DFT results

crystal & space group & case & theory & remark & result \\
\hline
Al4As7Ga4Sb & Cm & neutral As monovacancy (V_As) (site 3 of 7), 32-atom supercell & DFT (LDA) & doubtful & total spin moment per cell 0.001 μ_B; largest on-site spin moment 0.000 μ_B \\
Mg3Pd2Pt & P4/mmm & Li dopant on a Pd site (Li_Pd), 25% Li doping & DFT-r2SCAN & - & near-Fermi-level density of states (DOS, window half-width ≈ 0.4 eV) 0.346 states/eV per atom \\
AsS2Sc3 & C2/m & Ge dopant on an As site (Ge_As), 1-in-5 replacement & DFT (LDA) & doubtful: it includes the strain energy of another functional's geometry & substitution energy E_sub 1.01 eV \\
CuLa4O7 & C2/m & Hf dopant on a La site (Hf_La) (8-fold site), 1-in-12 replacement & DFT-r2SCAN & - & unit-cell parameter a 13.00 Å; lattice parameter b 4.084 Å; length of lattice vector c 9.302 Å; average bond length at the dopant site (8 nearest neighbors) 2.561 Å; volume change per atom -0.438 % \\
IrPZr2 & P2_1/m & (010) surface, 5.7 Å thick film & DFT-PBEsol & - & near-Fermi-level density of states (DOS, window half-width ≈ 0.2 eV) 0.905 states/eV per atom \\
Br2CaClNa & Cmcm & neutral Na on the Ca site (Na_Ca), 30-atom supercell & HISS & - & calculated widest DOS gap near the Fermi level E_F 5.595 eV; total spin moment per cell 1 μ_B; largest on-site spin moment 0.158 μ_B \\
SSc2 & P6_3/mmc & (10-10) surface, 8.9 Å thick film & DFT-r2SCAN & - & calculated band gap E_g 0.00 eV \\
Al3LaSi & I4mm & Ga dopant on an Al site (Ga_Al) (5-fold site), 1-in-15 replacement & LAK & - & near-Fermi-level density of states (DOS, window half-width ≈ 0.4 eV) 0.389 states/eV per atom \\